Computed values

Task: estimate the harmonic transition-state theory on optB88-vdW//rev-vdW-DF2 result for the reaction Ta(NH)Cl3* → Ta(NH)Cl2* + Cl* on N-terminated ε-TaN(10-11) (remark: the same calculation in rev-vdW-DF2 missed its lab check on barriers; no saddle, as the path falls straight to the products).
Answer: log10 of the forward rate constant in s⁻¹ (200 °C) 13.0, log10 of the forward rate constant in s⁻¹ (300 °C) 13.1, log10 of the forward rate constant in s⁻¹ (400 °C) 13.1 and log10 of the backward rate constant in s⁻¹ (300 °C, per site at unit coverages) 3.9

Task: estimate the harmonic transition-state theory on RPBE//rev-vdW-DF2 result for the reaction CH2C* → CH2* + C* on Si-terminated HfSi(210) (axes b < c < a).
Answer: log10 of the forward rate constant in s⁻¹ (200 °C) -9.5, log10 of the forward rate constant in s⁻¹ (300 °C) -5.6 and log10 of the forward rate constant in s⁻¹ (400 °C) -2.8

Q: What does harmonic transition-state theory on optB88-vdW//rev-vdW-DF2 give for loss of one Cl atom from adsorbed SiClI3 to the surface, forming SiI3* and Cl*, on Si-terminated CoSi2(111) (remark: the same calculation in rev-vdW-DF2 missed its lab check on barriers)?
A: The log10 of the forward rate constant in s⁻¹ (200 °C) is 3.9, the log10 of the forward rate constant in s⁻¹ (300 °C) is 5.6, the log10 of the forward rate constant in s⁻¹ (400 °C) is 6.7, the log10 of the backward rate constant in s⁻¹ (300 °C, per site at unit coverages) is -1.7 and the log10 of the reaction probability per collision from the gas (300 °C) is -5.1.

Q: What does harmonic transition-state theory on rev-vdW-DF2 give for the dissociation step *CHCHC → *CHC + *CH on the (100) facet of CoSi terminated by both Co and Si (remark: this method missed its lab check on barriers)?
A: The log10 of the forward rate constant in s⁻¹ (200 °C) is -5.2, the log10 of the forward rate constant in s⁻¹ (300 °C) is -1.9, the log10 of the forward rate constant in s⁻¹ (400 °C) is 0.4 and the log10 of the backward rate constant in s⁻¹ (300 °C, per site at unit coverages) is 4.1.

Q: What does harmonic transition-state theory on r2SCAN+rVV10//rev-vdW-DF2 give for the reaction SiClCH3* → SiCH3* + Cl* on Ir(111) (remark: the same calculation in rev-vdW-DF2 missed its lab check on barriers)?
A: The log10 of the forward rate constant in s⁻¹ (200 °C) is 11.3, the log10 of the forward rate constant in s⁻¹ (300 °C) is 11.6, the log10 of the forward rate constant in s⁻¹ (400 °C) is 11.8 and the log10 of the backward rate constant in s⁻¹ (300 °C, per site at unit coverages) is 8.4.

Q: What does harmonic transition-state theory on optB88-vdW//rev-vdW-DF2 give for H2O_ad → OH_ad + H_ad on Al-terminated γ-TiAl (110) (remark: the same calculation in rev-vdW-DF2 missed its lab check on barriers)?
A: The log10 of the forward rate constant in s⁻¹ (200 °C) is 9.9, the log10 of the forward rate constant in s⁻¹ (300 °C) is 10.2, the log10 of the forward rate constant in s⁻¹ (400 °C) is 10.4, the log10 of the backward rate constant in s⁻¹ (300 °C, per site at unit coverages) is -1.0 and the log10 of the reaction probability per collision from the gas (300 °C) is -0.4.

Q: What does harmonic transition-state theory on rev-vdW-DF2 give for the dissociation of adsorbed SiH2Cl2 into adsorbed SiH2Cl and Cl on Mo(321) (remark: this method missed its lab check on barriers; it probably has a faster way to split; the saddle is mainly another motion than the bond's breaking; further bonds break past the saddle)?
A: The log10 of the forward rate constant in s⁻¹ (200 °C) is 12.6, the log10 of the forward rate constant in s⁻¹ (300 °C) is 12.6, the log10 of the forward rate constant in s⁻¹ (400 °C) is 12.7, the log10 of the backward rate constant in s⁻¹ (300 °C, per site at unit coverages) is -17.5 and the log10 of the reaction probability per collision from the gas (300 °C) is 0.0.

Q: What does harmonic transition-state theory on r2SCAN+rVV10//rev-vdW-DF2 give for the dissociation of adsorbed CH3C(C)CHC(CH2)CH3 into adsorbed CH3C(C)CHC(CH)CH3 and H on Ru(0001) (remark: the same calculation in rev-vdW-DF2 missed its lab check on barriers)?
A: The log10 of the forward rate constant in s⁻¹ (200 °C) is 11.5, the log10 of the forward rate constant in s⁻¹ (300 °C) is 11.8, the log10 of the forward rate constant in s⁻¹ (400 °C) is 12.0 and the log10 of the backward rate constant in s⁻¹ (300 °C, per site at unit coverages) is 5.4.

Task: estimate the harmonic transition-state theory on RPBE//rev-vdW-DF2 result for the dissociation of adsorbed CH3N(CH)CH3 into adsorbed CH3N(C)CH3 and H on Rh(111).
Answer: log10 of the forward rate constant in s⁻¹ (200 °C) 10.8, log10 of the forward rate constant in s⁻¹ (300 °C) 11.3, log10 of the forward rate constant in s⁻¹ (400 °C) 11.7 and log10 of the backward rate constant in s⁻¹ (300 °C, per site at unit coverages) 1.7

Task: estimate the harmonic transition-state theory on r2SCAN+rVV10//rev-vdW-DF2 result for the dissociation of adsorbed Ta(C2H5)I4 into adsorbed TaI4 and C2H5 on the Al-terminated Al3Ta(110) surface (remark: the same calculation in rev-vdW-DF2 missed its lab check on barriers).
Answer: log10 of the forward rate constant in s⁻¹ (200 °C) 8.8, log10 of the forward rate constant in s⁻¹ (300 °C) 9.5, log10 of the forward rate constant in s⁻¹ (400 °C) 9.9 and log10 of the backward rate constant in s⁻¹ (300 °C, per site at unit coverages) -0.2

Q: What does harmonic transition-state theory on rev-vdW-DF2 give for *SiH4 + *F → *SiH3 + *HF on MoSi2(10-11) (hexagonal, Si-terminated) (remark: this method missed its lab check on barriers)?
A: The log10 of the forward rate constant in s⁻¹ (200 °C, per site at unit coverages) is -5.4, the log10 of the forward rate constant in s⁻¹ (300 °C, per site at unit coverages) is -2.5, the log10 of the forward rate constant in s⁻¹ (400 °C, per site at unit coverages) is -0.4 and the log10 of the backward rate constant in s⁻¹ (300 °C, per site at unit coverages) is 2.1.

Task: estimate the harmonic transition-state theory on r2SCAN+rVV10//rev-vdW-DF2 result for the reaction SiF3N(CH3)2* → SiF2N(CH3)2* + F* on Si-terminated MnP-type RhSi(011) (axes b < a < c) (remark: the same calculation in rev-vdW-DF2 missed its lab check on barriers; the saddle is mainly another motion than the bond's breaking).
Answer: log10 of the forward rate constant in s⁻¹ (200 °C) 9.6, log10 of the forward rate constant in s⁻¹ (300 °C) 10.1, log10 of the forward rate constant in s⁻¹ (400 °C) 10.4, log10 of the backward rate constant in s⁻¹ (300 °C, per site at unit coverages) -2.0 and log10 of the reaction probability per collision from the gas (300 °C) 0.0

Task: estimate the harmonic transition-state theory on rev-vdW-DF2 result for the reaction Mo(NH3)(CO)2* → Mo(NH3)(CO)* + CO* on Mo/N-terminated β-Mo2N(001) (remark: this method missed its lab check on barriers; the surface itself rearranges; no saddle, as the path falls straight to the products).
Answer: log10 of the forward rate constant in s⁻¹ (200 °C) 3.0, log10 of the forward rate constant in s⁻¹ (300 °C) 4.8 and log10 of the forward rate constant in s⁻¹ (400 °C) 6.1

Task: estimate the harmonic transition-state theory on r2SCAN+rVV10//rev-vdW-DF2 result for acac ligand loss from Al(acac)I* to form AlI* + acac* on the Al/Ni-terminated (110) surface of NiAl (acac: acetylacetonate) (remark: the same calculation in rev-vdW-DF2 missed its lab check on barriers).
Answer: log10 of the forward rate constant in s⁻¹ (200 °C) -0.5, log10 of the forward rate constant in s⁻¹ (300 °C) 1.7, log10 of the forward rate constant in s⁻¹ (400 °C) 3.3 and log10 of the backward rate constant in s⁻¹ (300 °C, per site at unit coverages) 10.9

Q: What does harmonic transition-state theory on r2SCAN+rVV10//rev-vdW-DF2 give for loss of a C atom from CH2C* to the Co(0001) surface, leaving CH2* + C* (remark: the same calculation in rev-vdW-DF2 missed its lab check on barriers)?
A: The log10 of the forward rate constant in s⁻¹ (200 °C) is -3.3, the log10 of the forward rate constant in s⁻¹ (300 °C) is -0.5, the log10 of the forward rate constant in s⁻¹ (400 °C) is 1.5 and the log10 of the backward rate constant in s⁻¹ (300 °C, per site at unit coverages) is 8.0.

Task: estimate the harmonic transition-state theory on optB88-vdW//rev-vdW-DF2 result for the reaction Si(CH3)(N(C(CH3)(NCH3))(CH3))* → Me-amd* + SiCH3* on Cu(111) (Me-amd: N,N'-dimethylacetamidinate) (remark: the same calculation in rev-vdW-DF2 missed its lab check on barriers).
Answer: log10 of the forward rate constant in s⁻¹ (200 °C) 7.3, log10 of the forward rate constant in s⁻¹ (300 °C) 8.2, log10 of the forward rate constant in s⁻¹ (400 °C) 8.8 and log10 of the backward rate constant in s⁻¹ (300 °C, per site at unit coverages) 10.0